First-principles data

With r2SCAN, we obtain for Co₂InAg₃Cu₄ intermetallic in Amm2 a formation energy of 0.1 eV per atom.
With PBEsol, we obtain for ScBi₂S₄Cl in C2/m (at a pressure of 1.5 GPa) a volume of 22 Å³ per atom.